Simulation summary

| formula | case | theory | remark | spacing between the facing atomic planes of layers 1 and 2 (from the bottom) [Å] | spacing between the facing atomic planes of layers 2 and 3 (from the bottom) [Å] | spacing between the facing atomic planes of layers 3 and 4 (from the bottom) [Å] | spacing between the facing atomic planes of layers 4 and 5 (from the bottom) [Å] | spacing between the facing atomic planes of layers 5 and 6 (from the bottom) [Å] |
|---|---|---|---|---|---|---|---|---|
| a 6-layer stack of WS2 in AbA BcB CaC AbA CaC AbA stacking | sites lettered from the bottom, anions in capitals | optB86b-vdW | not checked against measurements | 3.067 | 3.066 | 3.065 | 3.066 | 3.068 |